Computed values

Compound; Symmetry; System; Theory; Remark; Result
hafnium titanium vanadium nitride (Hf2Ti2VN5); I4/mmm; under biaxial strain of +2% in the (001) plane; LDA; -; DOS near EF (about ±0.2 eV) 0.517 states/eV per atom
gold selenide (AuSe3); P4/mmm; -; r2SCAN+D3(BJ); -; "DOS near EF (about ±0.2 eV) 0.418 states/eV per atom; avg. Fermi velocity vF 11.66 10⁵ m/s"
hafnium cobalt nickel silicide (HfCoNiSi2); I-4m2; under biaxial strain of -1.6% in the (001) plane; WC; -; DOS near EF (about ±0.2 eV) 0.704 states/eV per atom
RbAu5 intermetallic; P6/mmm; strained +3.6% in shear between [1-100] and [11-20]; r2SCAN+D4; -; DOS near EF (about ±0.2 eV) 0.206 states/eV per atom
manganese cobalt palladium antimonide (Mn2CoPdSb2); R3m; -; GGA-PBEsol; -; "DOS near EF (about ±0.2 eV) 0.469 states/eV per atom; spin polarisation in the vicinity of the Fermi level 42.47 %; maximum atom-resolved spin moment 3.635 μ_B"
ordered W0.5Mo0.5Si2; C2/m; uniaxial [100] strain of +2%, laterally clamped; RPBE; doubtful: the average over energy may be far from the value at the Fermi level itself, and can even change the other way; DOS near EF (about ±0.2 eV) 0.099 states/eV per atom
Hf1 Mo1 Se3 Te1; P3m1; strained +1.12% in shear between [11-20] and [0001]; optB88-vdW; -; "DOS near EF (about ±0.2 eV) 0.308 states/eV per atom; energy relative to the unstrained structure 0.046 meV per atom; shear stress τ 0.076 GPa"
RuNiGe4; R-3m; -; r²SCAN; -; DOS near EF (about ±0.2 eV) 0.429 states/eV per atom
PdGeAs; F-43m; on the lattice of NiGeAs; LDA; -; "DOS near EF (about ±0.2 eV) 0.474 states/eV per atom; avg. Fermi velocity vF 7.358 10⁵ m/s"
strontium zirconium niobium oxide (Sr2ZrNbO6); I4/m; -; GGA-PBE; -; DOS near EF (about ±0.2 eV) 0.238 states/eV per atom
B2 RuAl; Pm-3m; +1.5% biaxial strain in the (111) plane; AM05; -; "DOS near EF (about ±0.2 eV) 0.798 states/eV per atom; avg. Fermi velocity vF 5.529 10⁵ m/s; energy relative to the unstrained structure 8.387 meV per atom; average in-plane stress (σxx + σyy)/2 (tensile > 0) 6.512 GPa"
Ni4In3Al3; P2/m; -; GGA-PBE; -; DOS near EF (about ±0.2 eV) 0.316 states/eV per atom
AgCuS; P4/nmm; at 12 GPa; LAK; doubtful; DOS near EF (about ±0.2 eV) 0.021 states/eV per atom
cubic LuH2; -; under biaxial strain of -0.75% in the (110) plane; r²SCAN; -; "DOS near EF (about ±0.2 eV) 0.180 states/eV per atom; avg. Fermi velocity vF 7.717 10⁵ m/s; energy relative to the unstrained structure 0.810 meV per atom; average in-plane stress (σxx + σyy)/2 (tensile > 0) -1.698 GPa"
C1 Hf5 N4; R-3m; -; GGA-PBE; -; DOS near EF (about ±0.2 eV) 0.290 states/eV per atom
ordered PtGe0.5Si0.5; Pmm2; cell parameters taken from Ni2GeSi; GGA-PBE; -; "DOS near EF (about ±0.2 eV) 0.382 states/eV per atom; avg. Fermi velocity vF 6.906 10⁵ m/s"
B4 Ge1 In1; Pmmm; -; rSCAN; -; DOS near EF (about ±0.2 eV) 0.275 states/eV per atom
yttrium scandium nitride (YSc2N3); I4/mmm; -; AM05; -; DOS near EF (about ±0.2 eV) 0.027 states/eV per atom
cobalt niobium sulfide (CoNbS4); P-6m2; -; LDA; -; DOS near EF (about ±0.2 eV) 0.747 states/eV per atom
C1 Mo1 N2 Nb2; P3m1; -; r²SCAN; -; DOS near EF (about ±0.2 eV) 0.515 states/eV per atom
hexagonal CoNiP; -; -; GGA-PBE; doubtful; DOS near EF (about ±0.2 eV) 0.561 states/eV per atom
PdAu intermetallic; R-3m; under biaxial strain of +1.5% in the (10-10) plane; revPBE; -; "DOS near EF (about ±0.2 eV) 0.631 states/eV per atom; avg. Fermi velocity vF 5.262 10⁵ m/s"
Nb2CuAl intermetallic; Pmmm; under biaxial strain of -1% in the (001) plane; WC; -; "DOS near EF (about ±0.2 eV) 0.625 states/eV per atom; avg. Fermi velocity vF 3.920 10⁵ m/s; energy relative to the unstrained structure 2.058 meV per atom; average in-plane stress (σxx + σyy)/2 (tensile > 0) -2.337 GPa"
gallium germanide (Ga3Ge); Pm-3m; -; r²SCAN; doubtful; "DOS near EF (about ±0.2 eV) 0.337 states/eV per atom; avg. Fermi velocity vF 12.14 10⁵ m/s"
Cd3B2Pb3C2; P-6m2; at 12 GPa; SCAN; -; DOS near EF (about ±0.2 eV) 0.311 states/eV per atom
Y2PtZn intermetallic; P4/mmm; under biaxial strain of -0.5% in the (001) plane; GGA-PBEsol; -; "DOS near EF (about ±0.2 eV) 0.610 states/eV per atom; avg. Fermi velocity vF 4.431 10⁵ m/s; energy relative to the unstrained structure 0.621 meV per atom; average in-plane stress (σxx + σyy)/2 (tensile > 0) -0.764 GPa"
V3Mn3Sn2 intermetallic; Pm; -; GGA-PBE; doubtful; "DOS near EF (about ±0.2 eV) 0.750 states/eV per atom; spin polarisation in the vicinity of the Fermi level 5.47 %; maximum atom-resolved spin moment 1.727 μ_B"
cobalt nickel silicide (CoNi2Si6); Immm; under uniaxial strain of +3% in the [100] direction; GGA-PBEsol; -; "DOS near EF (about ±0.2 eV) 0.171 states/eV per atom; energy relative to the unstrained structure 7.650 meV per atom; uniaxial stress (+ tensile, − compressive) 6.413 GPa"
tantalum germanide (TaGe2); I4/mmm; 3 GPa; GGA-PBE; -; "DOS near EF (about ±0.2 eV) 0.278 states/eV per atom; avg. Fermi velocity vF 7.861 10⁵ m/s"
Pt1 S2 Se2 V1; C2/m; -; PBE+D3(BJ); -; "DOS near EF (about ±0.2 eV) 0.401 states/eV per atom; spin polarisation in the vicinity of the Fermi level 65.63 %; maximum atom-resolved spin moment 1.242 μ_B"
hafnium molybdenum nitride (Hf2Mo2N3); R3m; -; GGA-PBEsol; -; DOS near EF (about ±0.2 eV) 0.561 states/eV per atom
silver cadmium indium antimonide (AgCdInSb2); Cmc21; under biaxial strain of +1% in the (001) plane; PBE+SOC; -; DOS near EF (about ±0.2 eV) 0.365 states/eV per atom